compound; symmetry; system; theory; remark; density of states N(E) averaged over approximately E_F ± 0.4 eV [states/eV per atom]
Ni4Sn5Ge3; P-43m; uniaxial strain ε = +2.4% along [001]; optB86b-vdW; doubtful; 0.414